First-principles data

Within HSE06, a nearest-neighbor Si_Al–N_O pair in α-Al2O3 [#167] (charge +1, spin 1/2, about C1 symmetry, nucleus: O with 1 Si at 1.77 Å and 3 Al at 1.91 to 2.09 Å, 2.7 Å from the atom with the most spin) is found to have an atomic p spin population ρp (PAW sphere) of 0.013 electrons.
Within HSE06, a nearest-neighbor H_i–Y_Hf pair in monoclinic HfO2 (charge +1, spin 1/2, about C1 symmetry, nucleus: O with 3 Hf at 2.04 to 2.16 Å, 2.71 Å from the atom with the most spin) is found to have an atomic p spin population ρp (PAW sphere) of 0.066 electrons.